Calculated properties

amorphous SiO2 surface model (OH coverage = 4.1 nm⁻²), band of the antisymmetric C-H stretch of CH2 bonded to two C (mixed with the antisymmetric C-H stretch of CH2 bonded to C and Si; antisymmetric C-H stretch of CH3 bonded to C; one mode per cell) at the reacting site after the step O-H* + O-Si(nPr)Cl2* → (O)2Si(nPr)Cl* + HCl (earlier: Si(nPr)Cl3 binds at O-H and loses Cl as HCl), 1.5 nm² cell
functional: r2SCAN+rVV10
remark: such values missed their lab check in r2SCAN+rVV10; one small patch, and a learned potential made the glass; the product may have lower forms
harmonic vibrational wavenumber ν̃: 3064 cm⁻¹
anharmonic frequency (Morse estimate): 2935 cm⁻¹
harmonic frequency with H replaced by D: 2270 cm⁻¹